| compound | system | functional | remark | result |
|---|---|---|---|---|
| low-density non-crystalline InGaZnO4 (mass density 4.75 g/cm³) | O atom (bonded to 2 In and 1 Zn; 3.13 Å from the defect) at an O vacancy (charge +2; the missing O was bonded to 2 In and 1 Ga; nearest metals In at 1.9 Å, In at 2.5 Å, Ga at 2.7 Å, Ga at 3.4 Å and In at 3.8 Å) | r2SCAN | not checked against measurements; a learned potential made the glass; without the cell's charged background, about 0.2 eV higher per unit of positive charge; with the core hole its sign may differ | O 1s binding energy shift in the initial-state approximation, relative to the O mean in the pristine film 0.01 eV; initial-state O 1s core-level binding energy shift relative to the same atom in the defect-free structure 0.24 eV |
| HCl adsorbed on bare Si(100), with buckled dimers (p(2×2)) | coverage 0.85 per nm², intact | r2SCAN+rVV10 | at best metastable, as a reacted form is lower in r2SCAN+rVV10 | E_def,surf 0.08 eV; deformation energy of the adsorbate 0.03 eV; adsorbate-surface interaction energy relative to the deformed fragments -0.52 eV; nonlocal vdW term of the adsorption energy -0.13 eV; change in zero-point energy upon adsorption 0.03 eV; maximum harmonic frequency of the adsorbate 2368 cm-1 |
| amorphous SiO2 surface with an OH density of 4.1 nm⁻² | reaction ethanedithiol → C2H5S2* + H* (by S-H scission, opening one of the surface's Si-O bonds; ethanedithiol = 1,2-ethanedithiol), 1.45 nm² surface unit cell | r2SCAN+rVV10 | one patch of a glass that a learned potential made; the slab has a lower form | QTAIM charge of the reacting Si atom at the transition state 3.25 e; QTAIM charge of the reacting O atom at the transition state -1.56 e; QTAIM charge of the reacting S atom at the transition state -0.51 e; QTAIM charge of the reacting H atom at the transition state 0.45 e |
| amorphous HfO2 with 6.7 OH per nm² | Cl atom (in Cl3Hf; bonded to Hf, and to Hf of the surface) of the adsorbed product of the step O-H* + HfCl4 → O-HfCl3* + HCl, coverage 0.84 per nm² | r2SCAN+rVV10 | one small patch, and a learned potential made the glass; the product may have lower forms | Cl-Hf bond distance 2.47 Å; d(Cl–Hf_surf) 2.88 Å; vertical position with respect to the top non-H surface atom prior to adsorption -0.5 Å |
| Ru(0001), with a quarter layer of O in hcp hollows (2×2) | Cl atom (bonded to Mo, and to Ru of the surface; one of 2 alike) of intact adsorbed MoO2Cl2, coverage 0.99 per nm² | r2SCAN on r2SCAN+rVV10 geometries | at best metastable, as a reacted form is lower | atoms-in-molecules (AIM) charge on Cl in the ground state -0.51 e; final-state partial charge on Cl from Bader analysis, including the charge of the core hole 0.01 e; extra electrons in the adsorbate's Bader volumes with the core hole relative to the ground state (overestimate of charge transfer) 0.61 |
| step in which adsorbed AlI2 and adsorbed NiCl2 react to give adsorbed AlClI2 and adsorbed NiCl on Al/Ni-terminated NiAl(110) | - | rev-vdW-DF2 | this method puts whole depositions too far uphill; a pose with a barely broken bond is lower | surface reaction energy ΔE, each adsorbate in its own cell -0.13 eV |